DFT results

Calculations on a neutral Se antisite on the S site (SeS) (site 3 of 5) in trigonal Mo$_3$NbS$_5$Se$_3$ (space group P3m1) (pure-element reservoirs, 36-atom supercell) with SCAN (remark: doubtful: it includes the strain energy of another functional's geometry) yield a formation energy of 0.59 eV.

With PET-OMat-S+D3(BJ) (machine-learned potential), we obtain for a neutral Li interstitial in Li7SbO6 (space group R3) (28-atom cell, from the pure elements) a formation energy of -0.70 eV.